formula & symmetry & method & magnetic moment [μ_B/atom] \\
\hline
beta-SnS & No. 63 & optB86b-vdW & 0.00 \\
cubic K$_2$SiBr$_6$ & No. 225 & r2SCAN+rVV10 & 0.00 \\